DFT results

When SiHN(CH3)2(a) → SiN(CH3)2(a) + H(a) on the Si-terminated (111) face of CoSi2 is calculated with RPBE//rev-vdW-DF2 (remark: not checked against measurements), the ΔE of reaction with adsorbates at infinite separation is -0.39 eV.
When CH3NH2* → CH2NH2* + H* on Co(0001) is calculated with rev-vdW-DF2, the carbon-hydrogen distance in the activated complex (bond being broken) is 1.52 Å, the imaginary frequency of the transition state (magnitude, rigid slab) is 985 cm⁻¹, the net Bader charge on the adsorbate in the activated complex is -0.11 e and the ZPE(TS) − ZPE(reactant state) is -0.18 eV.